{"compound": "underdense amorphous InGaZnO4 of density 5.24 g/cm³", "system": "Ga atom (bonded to 4 O; 3.39 Å from the defect) at interstitial H (charge -1; as H on metal; nearest metals Ga at 1.6 Å, Zn at 2.4 Å, Zn at 2.4 Å, Zn at 2.8 Å and In at 3.0 Å)", "method": "r2SCAN meta-GGA", "remark": "such values missed their lab check; a learned potential made the glass; usually not the lowest form at this charge", "⁷¹Ga quadrupolar coupling constant C_Q [MHz]": 8.9, "η_Q": 0.14}